Calculated properties

r2SCAN meta-GGA predicts that Cu<sub>2</sub>BeSiSe<sub>4</sub> (space group No. 121) has a rms displacement along one axis at 298 K (Cu) of 0.119 Å, a rms displacement along one axis at 298 K (Be) of 0.105 Å, a rms displacement along one axis at 298 K (Si) of 0.085 Å and a rms displacement along one axis at 298 K (Se) of 0.089 Å.
r2SCAN meta-GGA predicts that Na2BeB2O5 (space group C2/c) has a rms displacement along one axis at 298 K (Na) of 0.116 Å, a rms displacement along one axis at 298 K (Be) of 0.092 Å, a rms displacement along one axis at 298 K (B) of 0.088 Å and a rms displacement along one axis at 298 K (O) of 0.103 Å.
r2SCAN meta-GGA gives Cu<sub>2</sub>PdO<sub>4</sub> (space group No. 2) a rms displacement along one axis at 298 K (Cu) of 0.074 Å, a rms displacement along one axis at 298 K (Pd) of 0.057 Å and a rms displacement along one axis at 298 K (O) of 0.076 Å.
r2SCAN+rVV10 predicts that Cs2IrOCl5 (space group Cmcm) has a rms displacement along one axis at 298 K (Cs) of 0.162 Å, a rms displacement along one axis at 298 K (Ir) of 0.126 Å, a rms displacement along one axis at 298 K (O) of 0.181 Å and a rms displacement along one axis at 298 K (Cl) of 0.163 Å.
r2SCAN+U gives MnSi(BO<sub>3</sub>)<sub>2</sub> (space group No. 148) a rms displacement along one axis at 298 K (Mn) of 0.075 Å, a rms displacement along one axis at 298 K (Si) of 0.055 Å, a rms displacement along one axis at 298 K (B) of 0.063 Å and a rms displacement along one axis at 298 K (O) of 0.066 Å.
r2SCAN+rVV10 gives CH<sub>5</sub>FO<sub>4</sub>PSc (space group No. 19) a rms displacement along one axis at 298 K (Sc) of 0.086 Å, a rms displacement along one axis at 298 K (H) of 0.214 Å, a rms displacement along one axis at 298 K (C) of 0.145 Å, a rms displacement along one axis at 298 K (P) of 0.098 Å, a rms displacement along one axis at 298 K (O) of 0.130 Å and a rms displacement along one axis at 298 K (F) of 0.120 Å.
r2SCAN meta-GGA predicts that CaRuO4 (space group P-1) has a rms displacement along one axis at 298 K (Ca) of 0.093 Å, a rms displacement along one axis at 298 K (Ru) of 0.078 Å and a rms displacement along one axis at 298 K (O) of 0.100 Å.
r2SCAN meta-GGA gives Cu<sub>4</sub>HfS<sub>4</sub> (space group No. 121) a rms displacement along one axis at 298 K (Cu) of 0.129 Å, a rms displacement along one axis at 298 K (Hf) of 0.072 Å and a rms displacement along one axis at 298 K (S) of 0.095 Å.
r2SCAN meta-GGA gives Zr<sub>5</sub>CSb<sub>3</sub> (space group No. 193) a rms displacement along one axis at 298 K (Zr) of 0.072 Å, a rms displacement along one axis at 298 K (C) of 0.076 Å and a rms displacement along one axis at 298 K (Sb) of 0.070 Å.
r2SCAN meta-GGA gives A15 Mo<sub>3</sub>Al a rms displacement along one axis at 298 K (Mo) of 0.052 Å and a rms displacement along one axis at 298 K (Al) of 0.064 Å.
r2SCAN+rVV10 gives Sr3LaP3 (space group P213) a rms displacement along one axis at 298 K (Sr) of 0.098 Å, a rms displacement along one axis at 298 K (La) of 0.096 Å and a rms displacement along one axis at 298 K (P) of 0.099 Å.
r2SCAN meta-GGA gives Ba2InSbO6 (space group Fm-3m) a rms displacement along one axis at 298 K (Ba) of 0.076 Å, a rms displacement along one axis at 298 K (In) of 0.056 Å, a rms displacement along one axis at 298 K (Sb) of 0.050 Å and a rms displacement along one axis at 298 K (O) of 0.096 Å.
r2SCAN+rVV10 gives YbBr<sub>2</sub> (space group No. 61) a rms displacement along one axis at 298 K (Yb) of 0.119 Å and a rms displacement along one axis at 298 K (Br) of 0.126 Å.
r2SCAN+rVV10 predicts that SrCaZnSbAs (space group No. 36) has a rms displacement along one axis at 298 K (Sr) of 0.108 Å, a rms displacement along one axis at 298 K (Ca) of 0.096 Å, a rms displacement along one axis at 298 K (Zn) of 0.113 Å, a rms displacement along one axis at 298 K (Sb) of 0.094 Å and a rms displacement along one axis at 298 K (As) of 0.088 Å.
r2SCAN+rVV10 gives matlockite-type BaBrF a rms displacement along one axis at 298 K (Ba) of 0.100 Å, a rms displacement along one axis at 298 K (Br) of 0.118 Å and a rms displacement along one axis at 298 K (F) of 0.115 Å.
r2SCAN meta-GGA predicts that AgZnF6 (space group R-3) has a rms displacement along one axis at 298 K (Ag) of 0.087 Å, a rms displacement along one axis at 298 K (Zn) of 0.098 Å and a rms displacement along one axis at 298 K (F) of 0.126 Å.
r2SCAN+rVV10 predicts that Sb4Se3 (space group R-3m) has a rms displacement along one axis at 298 K (Sb) of 0.135 Å and a rms displacement along one axis at 298 K (Se) of 0.119 Å.
r2SCAN meta-GGA predicts that Sr2PdSn2O8 (space group C2/m) has a rms displacement along one axis at 298 K (Sr) of 0.082 Å, a rms displacement along one axis at 298 K (Pd) of 0.061 Å, a rms displacement along one axis at 298 K (Sn) of 0.067 Å and a rms displacement along one axis at 298 K (O) of 0.083 Å.
r2SCAN meta-GGA gives CuAlHfS<sub>4</sub> (space group No. 74) a rms displacement along one axis at 298 K (Cu) of 0.107 Å, a rms displacement along one axis at 298 K (Al) of 0.094 Å, a rms displacement along one axis at 298 K (Hf) of 0.093 Å and a rms displacement along one axis at 298 K (S) of 0.083 Å.
r2SCAN meta-GGA gives TmCuS<sub>2</sub> (space group No. 62) a rms displacement along one axis at 298 K (Tm) of 0.087 Å, a rms displacement along one axis at 298 K (Cu) of 0.128 Å and a rms displacement along one axis at 298 K (S) of 0.090 Å.
r2SCAN meta-GGA gives Ti5VC6 (space group C2/m) a rms displacement along one axis at 298 K (Ti) of 0.050 Å, a rms displacement along one axis at 298 K (V) of 0.059 Å and a rms displacement along one axis at 298 K (C) of 0.057 Å.
r2SCAN meta-GGA gives GdNiBi (space group F-43m) a rms displacement along one axis at 298 K (Gd) of 0.075 Å, a rms displacement along one axis at 298 K (Ni) of 0.090 Å and a rms displacement along one axis at 298 K (Bi) of 0.074 Å.
r2SCAN+U gives MoSiP<sub>3</sub>O<sub>11</sub> (space group No. 167) a rms displacement along one axis at 298 K (Mo) of 0.070 Å, a rms displacement along one axis at 298 K (Si) of 0.076 Å, a rms displacement along one axis at 298 K (P) of 0.077 Å and a rms displacement along one axis at 298 K (O) of 0.103 Å.
r2SCAN+U gives MgFeO<sub>3</sub> (space group No. 148) a rms displacement along one axis at 298 K (Mg) of 0.073 Å, a rms displacement along one axis at 298 K (Fe) of 0.059 Å and a rms displacement along one axis at 298 K (O) of 0.072 Å.
r2SCAN+rVV10 predicts that Sr<sub>2</sub>CaP<sub>4</sub> (space group No. 43) has a rms displacement along one axis at 298 K (Sr) of 0.095 Å, a rms displacement along one axis at 298 K (Ca) of 0.117 Å and a rms displacement along one axis at 298 K (P) of 0.095 Å.
r2SCAN meta-GGA gives NiFeS<sub>4</sub> (space group No. 14) a rms displacement along one axis at 298 K (Ni) of 0.069 Å, a rms displacement along one axis at 298 K (Fe) of 0.055 Å and a rms displacement along one axis at 298 K (S) of 0.062 Å.
r2SCAN+U gives ErCu3Fe4O12 (space group Im-3) a rms displacement along one axis at 298 K (Er) of 0.107 Å, a rms displacement along one axis at 298 K (Cu) of 0.061 Å, a rms displacement along one axis at 298 K (Fe) of 0.063 Å and a rms displacement along one axis at 298 K (O) of 0.076 Å.
r2SCAN meta-GGA predicts that Ag<sub>3</sub>PdSc<sub>3</sub>O<sub>8</sub> (space group No. 12) has a rms displacement along one axis at 298 K (Ag) of 0.125 Å, a rms displacement along one axis at 298 K (Pd) of 0.073 Å, a rms displacement along one axis at 298 K (Sc) of 0.089 Å and a rms displacement along one axis at 298 K (O) of 0.089 Å.
r2SCAN meta-GGA gives Al<sub>2</sub>CS (space group No. 122) a rms displacement along one axis at 298 K (Al) of 0.072 Å, a rms displacement along one axis at 298 K (C) of 0.070 Å and a rms displacement along one axis at 298 K (S) of 0.070 Å.
r2SCAN meta-GGA gives FeAl<sub>6</sub> (space group No. 63) a rms displacement along one axis at 298 K (Fe) of 0.064 Å and a rms displacement along one axis at 298 K (Al) of 0.094 Å.
r2SCAN+rVV10 gives CsEuSiS<sub>4</sub> (space group No. 19) a rms displacement along one axis at 298 K (Cs) of 0.166 Å, a rms displacement along one axis at 298 K (Eu) of 0.110 Å, a rms displacement along one axis at 298 K (Si) of 0.106 Å and a rms displacement along one axis at 298 K (S) of 0.120 Å.
r2SCAN meta-GGA gives Cd2Sb2O7 (space group Fd-3m) a rms displacement along one axis at 298 K (Cd) of 0.085 Å, a rms displacement along one axis at 298 K (Sb) of 0.051 Å and a rms displacement along one axis at 298 K (O) of 0.079 Å.